Calculated properties

| Formula | Symmetry | Method | Remark | Energy of formation [eV/atom] |
|---|---|---|---|---|
| tetragonal Zr₃Ga₂ | P4/mbm | LDA | doubtful: it includes the strain energy of another functional's geometry | -0.59 |
| rhombohedral ordered Cd₀.₆Zn₀.₄S₀.₆Se₀.₄ | R3m | PBEsol | - | -0.64 |
| tetragonal LiCuZr₄Sb₆ | I4̄2m | PBEsol | - | -0.55 |
| hexagonal MoFeB | P6̄2m | PBE | doubtful: it includes the strain energy of another functional's geometry | -0.38 |
| cubic NaSi₂ | P4₁32 | rSCAN | doubtful: it includes the strain energy of another functional's geometry | 0.10 |
| monoclinic ordered Sn₀.₅Si₂Ge₀.₅C₂ | Cm | optB88-vdW | - | 0.24 |
| hexagonal ordered Zr₆CoAl₀.₅In₀.₅Sb | P6̄ | LDA | doubtful: it includes the strain energy of another functional's geometry | -0.48 |
| tetragonal CrCo | P4/mmm | PBE | doubtful: it includes the strain energy of another functional's geometry | 0.08 |
| monoclinic ordered Co₂As₀.₇₅P₀.₂₅ | Pm | PET-OMat-S (machine-learned potential) | - | -0.23 |
| tetragonal Ti₄CN | I4̄m2 | PBEsol | - | -1.07 |
| orthorhombic NbVO₅ | Pmn2₁ | PBE | - | -2.46 |
| tetragonal ordered Sc₀.₆In₀.₄N | I4/mmm | PBEsol | - | -1.17 |
| rhombohedral InAlSe₃ | R32 | SCAN | doubtful: it includes the strain energy of another functional's geometry | -0.71 |
| tetragonal CdInGaSe₄ | I4̄ | PBE | - | -0.61 |
| orthorhombic potassium zirconate | Pnma | SCAN | doubtful: it includes the strain energy of another functional's geometry | -2.76 |
| orthorhombic ordered InP₀.₂₅As₀.₅Sb₀.₂₅ | Pmm2 | PBE+D3(BJ) | - | -0.14 |